First-principles data

Formula & Space group & Functional & Shear modulus μ [GPa] & Young modulus [GPa] \\
\hline
BiSb & R3m, #160 & r2SCAN+rVV10 & 22 & 56 \\